First-principles data

Calculations on Rb$_{3}$Sr(PO$_{4}$)$_{2}$ in C2/m with r²SCAN yield an EFG tensor eigenvalue V$_{zz}$ for Sr of 2.17 ×10²¹ V/m², a quadrupole asymmetry parameter for strontium of 0.35, an absolute value of the nuclear quadrupole coupling constant of strontium of 16.0 MHz, a highest Sr NQR frequency of 2.64 MHz, an EFG tensor eigenvalue V$_{zz}$ for P of 0.71 ×10²¹ V/m² and a quadrupole asymmetry parameter for phosphorus of 0.01.
Calculations on Tl2ZrF6 in P42/mnm with r²SCAN yield an EFG tensor eigenvalue V$_{zz}$ for Tl of 5.63 ×10²¹ V/m², a quadrupole asymmetry parameter for thallium of 0.93, an EFG tensor eigenvalue V$_{zz}$ for Zr of -2.97 ×10²¹ V/m², a quadrupole asymmetry parameter for zirconium of 0.54, an absolute value of the nuclear quadrupole coupling constant of zirconium of 12.6 MHz and a highest Zr NQR frequency of 3.60 MHz.
With r²SCAN, we obtain for KPaTiO5 in C2/c an EFG tensor eigenvalue V$_{zz}$ for Ti of -1.68 ×10²¹ V/m², a quadrupole asymmetry parameter for titanium of 0.55, an absolute value of the nuclear quadrupole coupling constant of titanium of 10.0 MHz and a highest Ti NQR frequency of 2.08 MHz.
With r²SCAN, we obtain for Cm$_{2}$AuP$_{2}$O in C2/m an EFG tensor eigenvalue V$_{zz}$ for O of -0.34 ×10²¹ V/m², a quadrupole asymmetry parameter for oxygen of 0.31, an absolute value of the nuclear quadrupole coupling constant of oxygen of 0.211 MHz and a highest O NQR frequency of 0.062 MHz.
Calculations on K$_{2}$ZnNiF$_{6}$ in Fm$\bar{3}$m with r2SCAN+U yield an EFG tensor eigenvalue V$_{zz}$ for K of 0.00 ×10²¹ V/m², an EFG tensor eigenvalue V$_{zz}$ for Zn of 0.016 ×10²¹ V/m², a quadrupole asymmetry parameter for zinc of 0.00, an absolute value of the nuclear quadrupole coupling constant of zinc of 0.048 MHz, a highest Zn NQR frequency of 0.014 MHz and an EFG tensor eigenvalue V$_{zz}$ for Ni of 0.00 ×10²¹ V/m².
With r²SCAN, we obtain for CeEuCu$_{4}$Si$_{4}$ in P4/mmm an EFG tensor eigenvalue V$_{zz}$ for Eu of 2.07 ×10²¹ V/m², a quadrupole asymmetry parameter for europium of 0.00, an absolute value of the nuclear quadrupole coupling constant of europium of 45.2 MHz, a highest Eu NQR frequency of 13.6 MHz, an EFG tensor eigenvalue V$_{zz}$ for Cu of -1.27 ×10²¹ V/m² and a quadrupole asymmetry parameter for copper of 0.49.
Calculations on Sr2La2MgMnO8 in C2/m with r2SCAN+U yield an EFG tensor eigenvalue V$_{zz}$ for Mg of 2.99 ×10²¹ V/m², a quadrupole asymmetry parameter for magnesium of 0.90, an absolute value of the nuclear quadrupole coupling constant of magnesium of 14.4 MHz, a highest Mg NQR frequency of 3.86 MHz, an EFG tensor eigenvalue V$_{zz}$ for Mn of 4.64 ×10²¹ V/m² and a quadrupole asymmetry parameter for manganese of 0.63.
With r2SCAN+rVV10, we obtain for Pd$_{3}$VSe$_{4}$ in P$\bar{4}$3m an EFG tensor eigenvalue V$_{zz}$ for V of 0.00 ×10²¹ V/m², an EFG tensor eigenvalue V$_{zz}$ for Se of -16.6 ×10²¹ V/m² and a quadrupole asymmetry parameter for selenium of 0.00.
With r2SCAN+rVV10, we obtain for PtPTe in Pbcn an EFG tensor eigenvalue V$_{zz}$ for P of -6.80 ×10²¹ V/m², a quadrupole asymmetry parameter for phosphorus of 0.90, an EFG tensor eigenvalue V$_{zz}$ for Te of -39.4 ×10²¹ V/m² and a quadrupole asymmetry parameter for tellurium of 0.98.
Calculations on RaGaSiH in P3m1 with r²SCAN yield an EFG tensor eigenvalue V$_{zz}$ for Si of -3.97 ×10²¹ V/m², a quadrupole asymmetry parameter for silicon of 0.00, an EFG tensor eigenvalue V$_{zz}$ for H of 0.44 ×10²¹ V/m², a quadrupole asymmetry parameter for hydrogen of 0.00, an absolute value of the nuclear quadrupole coupling constant of hydrogen of 0.030 MHz and a highest H NQR frequency of 0.023 MHz.
With r²SCAN, we obtain for Fr$_{2}$RbIrF$_{6}$ in Fm$\bar{3}$m an EFG tensor eigenvalue V$_{zz}$ for Fr of 0.00 ×10²¹ V/m², an EFG tensor eigenvalue V$_{zz}$ for Rb of 0.00 ×10²¹ V/m², an EFG tensor eigenvalue V$_{zz}$ for Ir of 0.00 ×10²¹ V/m², an EFG tensor eigenvalue V$_{zz}$ for F of 14.1 ×10²¹ V/m² and a quadrupole asymmetry parameter for fluorine of 0.00.
Calculations on Cr$_{6}$C$_{3}$N in C2/m with r²SCAN yield an EFG tensor eigenvalue V$_{zz}$ for N of -0.73 ×10²¹ V/m², a quadrupole asymmetry parameter for nitrogen of 0.92, an absolute value of the nuclear quadrupole coupling constant of nitrogen of 0.362 MHz and a highest N NQR frequency of 0.355 MHz.